Simulation summary

CrV3P4 (Pm), -2% biaxial strain in the (001) plane by HSEsol → E(ε) − E(0) 11.09 meV atom⁻¹, average in-plane stress (tensile positive) -7.512 GPa
ordered Hf0.25Ti0.75Ge (Pmmm, #47) by DFT-LDA → DOS within ~0.2 eV of EF 0.547 states/eV per atom